HSE06 predicts that a (110)-oriented film of Cs₂NaScH₆ (about 9 Å thick, with Br for the outermost H) has a CBM depth below vacuum of 3.1 eV. LDA predicts that a sheet of W2Mo3S9Se (Cm) (2 layers) (remark: doubtful) has a CBM depth below vacuum of 4.3 eV. r²SCAN+rVV10 predicts that a two-dimensional structure of As₂O₃ (C2) (4 layers) has a CBM depth below vacuum of 2.2 eV. r²SCAN+rVV10 gives a (010) slab of Rb₂HOBr (P2₁/m) (11.0 Å film) a CBM depth below vacuum of 1.1 eV. TASK gives a (111) slab of cubic CeO₂ (9.3 Å film) a CBM depth below vacuum of 3.9 eV. In experiments on CeO2 (Fm-3m), the electron affinity is 4 eV (from conduction band minimum versus vacuum). PBEsol gives a (010) slab of Ga₃AlN₄ (Cm) (4.7 Å film) a CBM depth below vacuum of 4.1 eV. HISS+SOC predicts that a (110) slab of RuOsTe₄ (P2/m) (12.8 Å film) has a CBM depth below vacuum of 3.8 eV. r²SCAN+D3(BJ) predicts that a (100) slab of GaAlAs₂ (Imm2) (9.3 Å film) has a CBM depth below vacuum of 4.8 eV. HSE06+D3(BJ) predicts that a two-dimensional structure of Mo₅S₃Se₇ (Cm) (1 layer) (remark: doubtful) has a CBM depth below vacuum of 4.0 eV. LDA predicts that a (11-20)-oriented film of ZnAlPS (about 13 Å thick (on the ordered crystal's own axes), with N for the outermost P) has a CBM depth below vacuum of 3.8 eV. optB86b-vdW gives the (100) surface of Mg2CdS2Se (Cmc21) (12.3 Å film) a CBM depth below vacuum of 3.7 eV. LAK gives a two-dimensional structure of ScOI (C2/m) (2 layers) a CBM depth below vacuum of 3.5 eV. PBEsol predicts that a (001) slab of ZrSnO₄ (C2/c) (7.6 Å film) has a CBM depth below vacuum of 4.1 eV. r2SCAN predicts that a (010) slab of HgGa₂Se₂ (C2/m) (5.6 Å film) has a CBM depth below vacuum of 4.3 eV. rev-vdW-DF2 predicts that a two-dimensional structure of stibnite Sb₂S₃ (1 layer) has a CBM depth below vacuum of 4.5 eV. r²SCAN+D3(BJ) predicts that a two-dimensional structure of W₃Mo₂S₇Se₃ (Cm) (1 layer) (remark: doubtful) has a CBM depth below vacuum of 3.8 eV. HSE06 gives a (001) slab of PbVO₃Cl (Pnma) (7.1 Å film) a CBM depth below vacuum of 4.4 eV. sX-LDA predicts that a (100)-oriented film of InAl₂P₂As (about 8 Å thick (on the ordered crystal's own axes)) has a CBM depth below vacuum of 4.3 eV. PBEsol gives a (100) slab of Mg₂AgGaS₄ (I-42m) (14.2 Å film) a CBM depth below vacuum of 4.8 eV. HSE06 gives a (001) slab of HfSnO₄ (P2/c) (10.5 Å film) a CBM depth below vacuum of 3.7 eV. r2SCAN gives a (001) slab of Cs₂AgCl (Cmcm) (9.8 Å film) a CBM depth below vacuum of 1.6 eV. rVV10 predicts that a two-dimensional structure of Pt₂Se₃Te has a CBM depth below vacuum of 5.0 eV. PBEsol gives a (010) slab of K₂Li₂HfSe₄ (C2/m) (4.0 Å film) a CBM depth below vacuum of 2.2 eV. r2SCAN predicts that a (0001) slab of BiAs₃ (R-3m) (7.3 Å film) has a CBM depth below vacuum of 4.3 eV. r2SCAN gives the (110) surface of SrLaAuGe (F-43m) (5.3 Å film) a CBM depth below vacuum of 2.5 eV. vdW-DF2 predicts that a two-dimensional structure of Pt₄S₃Se₅ (remark: doubtful) has a CBM depth below vacuum of 4.5 eV. PBEsol predicts that the (010) surface of YNbO4 (P2/c) (10.8 Å film) has a CBM depth below vacuum of 3.9 eV. HSE06 gives a (110) slab of Cs₂LiFeCl₆ (Fm-3m) (14.1 Å film) (remark: not the ground state) a CBM depth below vacuum of 4.8 eV. LDA predicts that a (100) slab of HfGeO₄ (P4/nbm) (12.7 Å film) has a CBM depth below vacuum of 4.2 eV. r²SCAN+D3(BJ)-ATM gives a (100) slab of Ca₂ZrO₄ (Pbam) (8.5 Å film) a CBM depth below vacuum of 3.0 eV. r2SCAN predicts that the (11-20) surface of Be2HgZnTe4 (P3m1) (6.3 Å film) has a CBM depth below vacuum of 3.6 eV. LDA predicts that a (010) slab of CuZnGaSe₃ (Cm) (5.9 Å film) has a CBM depth below vacuum of 4.2 eV.